With r²SCAN+rVV10, we obtain for Sr3AlP3 (Cmce) (at 300 K) a lattice thermal conductivity along the a axis within a single 100 nm grain of 1.5 W m⁻¹ K⁻¹, a phonon thermal conductivity in the b direction inside one 100 nm grain of 1.5 W m⁻¹ K⁻¹ and an intragrain lattice thermal conductivity along c for a grain size of 100 nm of 1.6 W m⁻¹ K⁻¹.

With HSE06, we obtain for n-type conduction in Pr2O2Se (P-3m1) a peak τ-scaled power factor σS²/τ at 300 K of 6.4 ×10¹⁰ W/(m K² s), a peak τ-scaled power factor σS²/τ at 600 K of 17 ×10¹⁰ W/(m K² s) and a peak τ-scaled power factor σS²/τ at 900 K of 31 ×10¹⁰ W/(m K² s).

Calculations on n-type conduction in InTe (R3m) with r²SCAN+SOC (remark: The undoped crystal's own electrons and holes change the coefficient by 10 μV/K or more up to 10¹⁸ per cm³ at 900 K, and the second set's often at heavier doping and lower temperature too. Those values hang on the gap, and on giving electrons and holes the same relaxation time. r2SCAN usually makes a gap too narrow. HSE06 gives these bands a gap of 0.90 eV) yield a Seebeck coefficient at 600 K and a carrier concentration of 1e+18 cm⁻³ of -536 μV K⁻¹, a Seebeck coefficient at 600 K and a carrier concentration of 1e+19 cm⁻³ of -344 μV K⁻¹, a Seebeck coefficient at 600 K and a carrier concentration of 1e+20 cm⁻³ of -163 μV K⁻¹ and a Seebeck coefficient at 600 K and a carrier concentration of 1e+21 cm⁻³ of -58 μV K⁻¹.

With r²SCAN+rVV10, we obtain for Ga2Te5 (I4/m) (at 600 K) a 50% quantile of the κL-weighted phonon frequency distribution of 30 cm-1 and a 90% quantile of the κL-weighted phonon frequency distribution of 74 cm-1.